Computed values

short-circuited Ru(0001)/wurtzite AlN(0001)/Ru(0001) capacitor, 8 cation planes thick, hcp Ru strained to fit the film, abrupt single-domain model, with 1/3 H added for each outermost cation at its top interface, polarized toward the top interface, at the interface that the polarization points toward; r²SCAN+rVV10 (remark: not checked against measurements); areal density of H(film)–Ru(electrode) contacts: 12.0 per nm²; min. contact length (film H to electrode Ru): 1.84 angstrom; avg. contact length, film H to electrode Ru: 1.86 angstrom; areal density of Al(film)–Ru(electrode) contacts: 24.0 per nm²; min. contact length (film Al to electrode Ru): 2.67 angstrom; avg. contact length, film Al to electrode Ru: 2.88 angstrom